Crystal & Case & Functional & Remark & Energy change on desorption of the etch product [eV] \\
\hline
glassy HfF$_4$ & reaction HfH* + 3 F* → Hf vacancy + HfHF3(g) at a top Hf atom (originally bonded to 6 F), surface area of 1.39 nm² per cell & RPBE//r2SCAN+rVV10 & not checked against measurements; one site of one small amorphous model & 0.57 \\